{"formula": "sinoite (disilicon dinitride oxide)", "case": "vacancy-C pair (VN–CN), in the lowest form on its migration path", "xc": "DD-r2SCAN", "remark": "a rival form or path lies close; not checked against measurements", "lowest principal value of the force dipole tensor at defect charge q = 0 (positive when it dilates the crystal) [eV]": -6.1, "intermediate principal elastic dipole component, charge 0 (sign convention: positive = expansive) [eV]": 1.3, "P_1 in the 0 charge state (elastic dipole principal values ordered P_1 ≥ P_2 ≥ P_3, positive for dilatation of the crystal) [eV]": 9.0}
{"formula": "hydroxylated monoclinic HfO2(001), with 7.6 bridging OH per nm²", "case": "surface O atom (bonded to H and 2 Hf; donating an H bond to Br; 0.2 Å below the adsorbate-free surface's top heavy atom) beside reacted HBr (split into Br (on Hf) and H (on O)), coverage 0.95 per nm²", "xc": "HSE06 ΔSCF on r2SCAN+rVV10 geometries", "remark": "its lab check passed, but had no case like this; other products may be lower", "BE(O 1s) relative to E_vac of the surface prior to adsorption (single-line experimental calibration) [eV]": 536.82, "binding energy offset of the oxygen 1s photoemission peak from the substrate's own peak [eV]": 1.51}
{"formula": "GaAlSb2", "sg": "P-4m2", "case": "interstitial Ta, an ordered alloy", "xc": "r2SCAN+rVV10 with HSE06 band edges", "remark": "a lower state may be missing; such peaks were too low in GaN", "peak emission energy E_em for electron capture at charge +2 (if radiative) [eV]": 0.51}
{"formula": "rutile (titania)", "case": "Ni substitutional on Ti (NiTi), charge -2, spin 1, about D2h symmetry, nucleus: O with 2 Ti at 1.86 to 1.87 Å and 1 Ni at 2.05 Å, 2.05 Å from the atom with the most spin, mean of 4 alike", "xc": "HSE06", "¹⁷O principal hyperfine coupling constant (smallest in magnitude) [MHz]": -15.1, "principal component of A(¹⁷O) with the second-largest magnitude [MHz]": -15.4, "¹⁷O principal hyperfine coupling constant (largest in magnitude) [MHz]": -26.5, "core-polarisation term of the isotropic ¹⁷O HFCC [MHz]": 2.31}
{"formula": "a-InGaZnO4 with OH coverage of 6.9 nm⁻²", "case": "surface O atom (bonded to Ga, and to Ta of the adsorbate; 0.6 Å above the adsorbate-free surface's top heavy atom) beside the adsorbed product of the step O-H* + O-Ta(NtBu)(NEt2)2* → (O)2Ta(NtBu)(NEt2)* + HNEt2 (earlier: Ta(NtBu)(NEt2)3 binds at O-H and loses NEt2 as HNEt2), coverage 0.86 per nm²", "xc": "r2SCAN+rVV10", "remark": "one small patch, and a learned potential made the glass; the surface is metastable, as it has a lower form; the product may have lower forms", "length of the O–Ga bond [angstrom]": 1.80, "bond length between surface O and adsorbate Ta [angstrom]": 1.95}
{"formula": "amorphous indium gallium zinc oxide with an atomic ratio of In:Ga:Zn = 2:1:2", "case": "In atom (bonded to 6 O; to 5 O without the defect; 3.91 Å from the defect) at an O vacancy holding one H (charge -1; as H on metal; the missing O was bonded to 2 In and 1 Ga; nearest metals Ga at 1.6 Å, In at 1.6 Å, In at 2.8 Å, Ga at 3.2 Å and Zn at 3.5 Å)", "xc": "r2SCAN", "remark": "not checked against measurements; a learned potential made the glass; it may ionize in a larger cell; metals trap two of the electrons, and in HSE06 such forms are almost never as stable as charge +1; without the cell's charged background, about 0.2 eV higher per unit of positive charge; with the core hole its sign may differ", "In 1s binding energy shift in the initial-state approximation, relative to the In mean in the pristine film [eV]": 0.08, "In 1s binding energy shift without final-state effects, relative to the same atom in the absence of the defect [eV]": 0.23}
{"formula": "Al(hfac)(CH3)* → Al(CH3)* + hfac* on Rh(100)", "case": "hfac: hexafluoroacetylacetonate", "xc": "rev-vdW-DF2", "remark": "this method puts whole depositions too far uphill", "Δ_rE for separately adsorbed species [eV]": 0.62}
{"formula": "a Si dangling bond (backed by two Ge and one O) near the interface of HfO2/SiO2 on Si0.75Ge0.25(001) strained to Si", "case": "0.4 Å into the Si0.75Ge0.25 from interface 4, the lower (001) face of Si0.75Ge0.25 against SiO2, total charge 0, reaction: Si• + H2 → Si-H + H", "xc": "r2SCAN", "remark": "one path at one site in one model; the same calculation in HSE06 missed its lab check", "reaction energy at infinite separation of reactants and products [eV]": 1.01}
{"formula": "bulk AlN (P63mc) in which antimony occupies 2.78% of the nitrogen positions (impurity density 1.3×10²¹ cm⁻³)", "case": "periodic array of neutral dopants, at the undoped r2SCAN lattice, no spin-orbit coupling", "xc": "TASK on r2SCAN geometries", "remark": "not checked against measurements", "change in VBM energy due to doping, with the host atom cores as reference [eV]": -0.172, "retained spectral weight at the valence band maximum (VBM) [%]": 84, "atom-projected weight of Sb at the valence band edge E_V [%]": 1.8, "CBM energy of the doped crystal relative to the pristine CBM, after alignment at the host cores [eV]": -0.121, "band-unfolding weight of the CBM state [%]": 82, "Sb character of the CBM [%]": 0.8}
{"formula": "c-boron nitride", "case": "Mn substitutional on B (MnB), charge +2, spin 1, about Td symmetry, nucleus: Mn with 4 N at 1.73 Å, part of the defect and with the most spin", "xc": "HSE06", "remark": "transition-metal guests' couplings missed their lab check; the orbital term is left out, and may be large", "⁵⁵Mn isotropic hyperfine coupling constant [MHz]": -45.4, "dipolar part T of the ⁵⁵Mn hyperfine interaction (A∥ = a_iso + 2T) [MHz]": 0.00}
{"formula": "aqueous Si-O scission with F⁻ as the etching species (Si(OH)2F-OSiH3 cluster for SiO2)", "case": "6 further explicit waters, etchant at 1 mol/L, associative path", "xc": "ωB97M-V/C-PCM//B3LYP-D4", "remark": "this method missed its lab check", "ΔG‡(25 °C, largest rise from reactants or any earlier minimum) [kJ mol⁻¹]": 59.4, "log10(k_Eyring/s⁻¹) per bond at 25 °C with 1 mol/L etchant": 2.4}
{"formula": "CCHCH2CHC + O → CCHCHCHC + OH reaction with all species adsorbed on Pt(111)", "xc": "r2SCAN+rVV10//rev-vdW-DF2", "remark": "not checked against measurements", "Δ_rE for separately adsorbed species [eV]": 0.36}
{"formula": "monoclinic zirconium oxide", "sg": "No. 14", "case": "interstitial C atom (C_i), net spin 1 μB at charge +1 and 0 μB at charge 0", "xc": "HSE06", "remark": "one charge is never the lowest (negative U)", "offset ΔQ of the potential energy curve minima for charge states +1 and 0 [amu^½ Å]": 1.95, "largest atomic displacement between the +1 and 0 charge states [angstrom]": 0.24}
{"formula": "bilayer of GaSe-type GaInTe2 (Te-Ga-In-Te from the bottom) on GaSe-type GaInTe2 (Te-In-Ga-Te from the bottom) sliding from AbbA BccB to AbbA CaaC stacking", "case": "sites lettered from the bottom, anions in capitals", "xc": "LDA", "remark": "not checked against measurements", "lattice constant (fixed at the monolayer value) [angstrom]": 4.118, "electrostatic potential step change (top − bottom, in vacuum) [mV]": 143.5, "switchable 2D sheet polarization (half the size of the change in dipole per area normal to the plane) [pC/m]": 0.635, "sliding energy barrier [meV per unit cell]": 27.44, "interlayer sliding barrier per unit area [meV/Å²]": 1.868, "max. interlayer shear stress [MPa]": 404}
{"formula": "sapphire (aluminium oxide)", "case": "Zr substitutional on Al (ZrAl), neutral, 1 unpaired electron, 1e20 defects/cm³", "xc": "PBEsol (partly with r2SCAN force constants) + T-matrix and Boltzmann transport", "remark": "the same calculation in r2SCAN missed its lab check; leaves out scattering by the defect's spin or reorientation; sensitive to a small gap between the defect's levels", "average defect scattering rate of 2 THz phonons from the force-constant difference alone [ns⁻¹]": 1.6, "average defect scattering rate of 3 THz phonons from the force-constant difference alone [ns⁻¹]": 9.7, "average defect scattering rate of 4 THz phonons from the force-constant difference alone [ns⁻¹]": 39, "average defect scattering rate of 6 THz phonons from the force-constant difference alone [ns⁻¹]": 180, "average defect scattering rate of 8 THz phonons from the force-constant difference alone [ns⁻¹]": 130, "average defect scattering rate of 12 THz phonons from the force-constant difference alone [ns⁻¹]": 140}
{"formula": "the gas-phase dissociative ionization e⁻ + PtCl2(CO)2 → PtCl2(CO)⁺ + CO + 2 e⁻", "xc": "CCSD(T)//ωB97X-D3(BJ)", "remark": "not checked against measurements", "thermodynamic energy threshold E_thr at 0 K [eV]": 11.65}
{"formula": "near-interfacial V_Si center in a Si3N4-on-Si(001) stack", "case": "5.4 Å into the Si from interface 1, at a site bonded to 4 Si", "xc": "HISS", "remark": "one site in one model; shallow levels aren't counted", "stable charge state at the Si VBM [e]": 2, "stable charge state with the Fermi level at the conduction band minimum of Si [e]": -1}
{"formula": "hafnium zirconate (HfZrO4)", "sg": "No. 7", "case": "Si-C pair (SiHf–CO), polar orthorhombic phase, Hf and Zr in alternate (001) planes, charge -1, spin 1/2, on the O site with 2 Hf and 2 Zr at a mean 2.19 Å, about C1 symmetry, nucleus: O with 1 Si at 1.68 Å and 2 Zr at 2.07 to 2.27 Å, 2.64 Å from the atom with the most spin", "xc": "PBEsol on HSE06 geometries", "remark": "this charge is never the stable one", "¹⁷O hyperfine coupling (A_xx + A_yy + A_zz)/3 [MHz]": -11.2, "A_dip(¹⁷O) (A∥ = A_iso + 2A_dip) [MHz]": -5.52, "C_Q(¹⁷O) [MHz]": 2.75, "net spin within the atom's Voronoi cell [electrons]": 0.037}
{"formula": "amorphous In-Ga-Zn oxide (In:Ga:Zn = 3:2:1)", "case": "Ga atom (bonded to 4 O; 3.74 Å from the defect) at an O vacancy (charge 0; the missing O was bonded to 3 In and 1 Zn; nearest metals In at 1.9 Å, Zn at 1.9 Å, In at 2.1 Å, In at 3.2 Å and Zn at 3.5 Å)", "xc": "HSE06 on r2SCAN geometries", "remark": "such values missed their lab check; a learned potential made the glass; it may ionize in a larger cell", "⁷¹Ga quadrupole coupling C_Q (eQV_zz/h) [MHz]": 16.5}
{"formula": "the aqueous cleavage of the Si-N bond of Si(OSiH3)2(NH2)-NHSiH3 (a cluster model of silicon oxynitride) by water (helped by NH3)", "case": "3 further explicit waters, etchant at 1 mol/L, associative path", "xc": "ωB97M-V/SMD//B3LYP-D4", "remark": "this method missed its lab check; probably overstates the barrier, as another protonated group would leave first; ωB97M-V's Si-N barriers are far below those from measured etch rates", "electronic part (gas phase) of the Gibbs activation barrier at 25 °C [kJ mol⁻¹]": 96.1, "continuum solvation contribution to ΔG‡ at 25 °C [kJ mol⁻¹]": -26.3, "ΔZPE‡ at 25 °C [kJ mol⁻¹]": -14.8, "thermal enthalpy contribution to ΔG‡ at 25 °C [kJ mol⁻¹]": 1.2, "ΔG‡ − ΔH‡ at 25 °C (entropic term, −TΔS‡) [kJ mol⁻¹]": -5.3}
{"formula": "AlN(0001), with three F for every four top Al atoms", "case": "C atom (in C2H6Ga; bonded to 3 H and Ga) of reacted GaMe3 (split into C2H6Ga (on Al and F) and CH3 (on Al)), coverage 1.00 per nm²", "xc": "r2SCAN ΔSCF on r2SCAN+rVV10 geometries", "remark": "not checked against measurements; the slab has an unscreened polarization field; other products may be lower", "C 1s binding energy shift with respect to C bound to 3 H and one Ga in gaseous trimethylgallium [eV]": 0.34, "initial-state effect on the C 1s BE shift relative to the C atom bonded to 3 H and Ga in GaMe3 vapor [eV]": 1.19, "final-state (screening) contribution to the C 1s core-level shift relative to C bonded to 3 H and Ga in gaseous GaMe3 [eV]": -0.85}
{"formula": "SnSSe-on-PtSe2 heterobilayer at a fractional upper-layer shift of 5/12 of the long unit-cell diagonal from the AbC CaB registry, SnSSe ordered Se-Sn-S bottom to top", "case": "sites lettered from the bottom, anions in capitals, strained to a common lattice, AbC AbC is at 1/3", "xc": "r2SCAN+rVV10", "remark": "not checked against measurements", "interlayer sliding energy measured from the AbC AbC registry [meV per unit cell]": 9.68, "perpendicular distance between facing atomic planes of neighbouring layers [angstrom]": 3.156, "electrostatic potential of the top vacuum region relative to the bottom one [mV]": -178.7}
{"formula": "solution-phase equilibrium [Au(C2HO4)(H2O)3]²⁺ ⇌ [Au(C2O4)(H2O)2]⁺ + H⁺ + H2O (solvent: water)", "case": "ligand, in any protonation state: oxalate", "xc": "ωB97M-V/SMD//B3LYP-D4 with 12 explicit outer waters plus a DLPNO-CCSD(T) correction found without them", "remark": "the same calculation in ωB97M-V/SMD missed its lab check; the method's mean absolute error on like measurements is 1.9 log units; a species may have a lower form", "acidity constant pK_a at 25 °C": -8.8}
{"formula": "cubic GaAl3P4", "sg": "No. 215", "case": "Hf substitutional on Al (HfAl), an ordered alloy", "xc": "r2SCAN", "nearest-neighbour distance d_NN of Hf (neighbour: P), charge 0 [angstrom]": 2.49, "magnitude of the Hf displacement from its lattice site for defect charge 0 [angstrom]": 0.01}